Computed values

When a surface Al atom (bonded to 3 O, and to Cl of the adsorbate; 0.3 Å above the adsorbate-free surface's top heavy atom) beside intact adsorbed SiMe3Cl on bare alpha-Al2O3 (0001) (coverage 0.73 per nm²) is calculated with r2SCAN on r2SCAN+rVV10 geometries (remark: at best metastable, as a reacted form is lower), the Bader effective charge of aluminum in the ground state is 2.46 e and the Bader charge on Al in the core-hole state, including the charge of the hole is 2.89 e.